Simulation summary

According to PW6B95-D3(BJ)//ωB97X-D3(BJ), the product complex of the gas-phase ligand exchange TaH2(CH3)Cl2 + SiH4 → TaH3Cl2 + SiH3CH3 (singlet) (remark: not checked against measurements) has a ΔH(298 K) relative to separated reactants of -38.8 kJ/mol.

According to collision-limit rate theory on PBE0-D3(BJ)//ωB97X-D3(BJ), the gas-phase conversion of Sc(CH₃O)Br₂ to Sc(CH₃O)₂Br via protonolysis by CH₃OH with release of HBr (remark: the same calculation in ωB97M-V missed its lab check on rates; no saddle was found, and the real rate may be far lower; the pair may be trapped as a complex) has a log10 of an upper limit on the rate constant (cm³ molecule⁻¹ s⁻¹) at 100 °C in the high-pressure limit of -14.6, a log10 of an upper limit on the rate constant (cm³ molecule⁻¹ s⁻¹) at 200 °C in the high-pressure limit of -13.7, a log10 of an upper limit on the rate constant (cm³ molecule⁻¹ s⁻¹) at 300 °C in the high-pressure limit of -13.0 and a log10 of an upper limit on the rate constant (cm³ molecule⁻¹ s⁻¹) at 400 °C in the high-pressure limit of -12.5.

At the rev-vdW-DF2 level, O_ad on RhAl(110) (mixed Al/Rh termination) (1.3 O atoms/nm², most stable site) shows a smallest of the three oxygen vibration frequencies in the rigid-lattice approximation of 158 1/cm, a ν_mid(O) (middle of 3 modes, fixed host) of 441 1/cm and a largest of the three oxygen vibration frequencies in the rigid-lattice approximation of 529 1/cm.

At the RPBE level, intergranular diffusion of Al along the Σ5 (310)[001] symmetrical tilt boundary in fcc Rh (remark: the same calculation in r2SCAN missed its lab check; may depend on the cell's width) shows an Al interstitial/interstitialcy migration energy, [001] direction of 1.44 eV.